{"compound": "Na2Cu2Si4O11", "space_group": "P-1", "method": "r2SCAN", "mass density [g cm⁻³]": 2.92, "energy above the convex hull of competing phases [meV per atom]": 24, "E_coh per atom [eV per atom]": 5.54}
{"compound": "Ag(BF4)F", "space_group": "C2/c", "method": "r2SCAN", "mass density [g cm⁻³]": 3.51, "energy above the convex hull of competing phases [meV per atom]": 11, "E_coh per atom [eV per atom]": 4.24}
{"compound": "Hf3Ti2Os3", "space_group": "P6_3/mcm", "method": "r2SCAN", "mass density [g cm⁻³]": 14.40, "E_coh per atom [eV per atom]": 7.10, "DOS at E_F [per eV per atom]": 0.80}
{"compound": "ZrIBr", "space_group": "R3m", "method": "r2SCAN+D4", "mass density [g cm⁻³]": 5.80, "energy above the convex hull of competing phases [meV per atom]": 41}
{"compound": "Ba4Sb2O9", "space_group": "P63/mmc", "method": "r2SCAN", "mass density [g cm⁻³]": 5.87, "energy above the convex hull of competing phases [meV per atom]": 16, "E_coh per atom [eV per atom]": 5.06}
{"compound": "chalcopyrite copper indium disulfide", "space_group": "I-42d", "measured": "density 4.74 g/cm³ (roquesite, X-ray density)", "method": "PBE", "mass density [g cm⁻³]": 4.61, "E_coh per atom [eV per atom]": 3.48, "DOS at E_F [per eV per atom]": 0.00}
{"compound": "LaAc2MnO", "space_group": "P4/mmm", "method": "r2SCAN", "mass density [g cm⁻³]": 7.72, "energy above the convex hull of competing phases [meV per atom]": 146, "E_coh per atom [eV per atom]": 4.50, "DOS at E_F [per eV per atom]": 0.75}
{"compound": "CsHgMnCl5", "space_group": "Imma", "method": "r2SCAN+rVV10", "mass density [g cm⁻³]": 4.24, "energy above the convex hull of competing phases [meV per atom]": 55, "E_coh per atom [eV per atom]": 2.97}
{"compound": "barium zirconium borate (BaZr(BO3)2)", "space_group": "R-3c", "method": "r2SCAN", "mass density [g cm⁻³]": 4.37, "E_coh per atom [eV per atom]": 6.89}
{"compound": "tungsten diarsenide (WAs2)", "space_group": "C2/m", "method": "r2SCAN", "mass density [g cm⁻³]": 10.86, "energy above the convex hull of competing phases [meV per atom]": 17, "E_coh per atom [eV per atom]": 4.63, "DOS at E_F [per eV per atom]": 0.35}
{"compound": "TiMo8Pt", "space_group": "P4mm", "method": "PBE", "mass density [g cm⁻³]": 10.61, "energy above the convex hull of competing phases [meV per atom]": 75, "E_coh per atom [eV per atom]": 6.24, "DOS at E_F [per eV per atom]": 0.65}
{"compound": "NaCdPb", "space_group": "Pnma", "method": "r2SCAN", "mass density [g cm⁻³]": 6.84, "energy above the convex hull of competing phases [meV per atom]": 24, "E_coh per atom [eV per atom]": 1.82, "DOS at E_F [per eV per atom]": 0.32}